Computed values

PET-OMAD-S (machine-learned potential) gives Ga₂PBi [I4̄2d] a formation enthalpy of -0.12 eV/atom.
BEEF-vdW gives Ti2Bi5S12 [C2/m] a formation enthalpy of -0.63 eV/atom.
Experimentally, HfB2 (P6/mmm) has a formation enthalpy of -328.9 kJ/mol (hexagonal, 298 K). DFT-PBEsol predicts that AlB2-type HfB2 [P6/mmm] has a formation enthalpy of -1.08 eV/atom.
DFT-HSE06 predicts that B₄P₂BiSb [P4̄m2] has a formation enthalpy of 0.20 eV/atom.
r2SCAN+SOC predicts that ordered Au₂Sn₀.₅Si₀.₅S₃ [Cm] has a formation enthalpy of -0.31 eV/atom.
rev-vdW-DF2 predicts that GaAg₃La [Cm] (remark: doubtful: it includes the strain energy of another functional's geometry) has a formation enthalpy of -0.27 eV/atom.
PET-MAD-S 1.6 (machine-learned potential) gives K4SSe [P4/mmm] a formation enthalpy of -1.31 eV/atom.
DFT (LDA) gives ScCdS₂ [R3̄m] a formation enthalpy of -1.33 eV/atom.
DFT-PBEsol predicts that GaPOSeS₂ [P1] has a formation enthalpy of -0.77 eV/atom.
AM05 gives TaNaKRbSe₄ [I4̄] a formation enthalpy of -1.10 eV/atom.
rMS-RPBEl predicts that AlGaSi2O6 [P31m] has a formation enthalpy of -2.30 eV/atom.
DFT-PBEsol predicts that In₂SeI₄ [I4/mmm] has a formation enthalpy of -0.39 eV/atom.
r2SCAN+D3(BJ) predicts that As₃PS₆ [Pm] has a formation enthalpy of -0.15 eV/atom.
AM05 predicts that InTi₄GeN₂ [P6̄m2] (remark: doubtful: it includes the strain energy of another functional's geometry) has a formation enthalpy of -1.34 eV/atom.
SCAN+rVV10 predicts that PtNbS₃Se [P3m1] has a formation enthalpy of -0.60 eV/atom.
DFT-HSE06 predicts that Nb₂TiSi₂C₅ [P3m1] has a formation enthalpy of -0.09 eV/atom.